Computed values

At the PBE+D3 level, In8N5P3 (space group No. 156) shows a theoretical energy gap between occupied and unoccupied states of 0.000 eV.
According to r²SCAN+D3(BJ), a neutral W vacancy (next to 3 S and 3 Se) in W2SSe3 (space group Pmn21) (24-atom cell) has a theoretical energy gap between occupied and unoccupied states of 0.115 eV.
At the rVV10 level, a neutral S vacancy in WMoSTe3 (space group P3m1) (24-atom cell) shows a theoretical energy gap between occupied and unoccupied states of 0.118 eV.
At the AM05 level, neutral As_Ga (site 1 of 3) in GaAlAs2 (space group No. 156) (48-atom cell) shows a theoretical energy gap between occupied and unoccupied states of 0.000 eV.
According to HSEsol, a neutral Sn vacancy in SnSi5 (space group P3m1) (24-atom cell) (remark: doubtful: the moment doesn't fit the electron count, so bands are partly filled on this k-mesh) has a theoretical energy gap between occupied and unoccupied states of 0.000 eV, a total spin moment per cell of 1.5 μB and a maximum spin magnetic moment on a single atom of 0.170 μB.
According to LDA, Ga_Sn (site 2 of 3) in Sn3Si7 (space group No. 160) (1 in 12) has a theoretical energy gap between occupied and unoccupied states of 0.000 eV.
According to HSE06, Cl substituting for Se in Li3PSeS3 (space group Cm) (1 in 8) has a theoretical energy gap between occupied and unoccupied states of 1.774 eV, a total spin moment per cell of 1 μB and a maximum spin magnetic moment on a single atom of 0.285 μB.
At the PBEsol level, neutral As_Ga (site 2 of 2) in Ga3AlAs4 (space group No. 38) (32-atom cell) shows a theoretical energy gap between occupied and unoccupied states of 0.040 eV.